DFT results

learned potential, on a structure that it relaxed and DFT didn't gives the (110) surface of Mg2FeIr5B2 in P4/mbm a MLIP adsorption energy of S (MLIP-relaxed structure, no DFT relaxation) of -2.85 eV.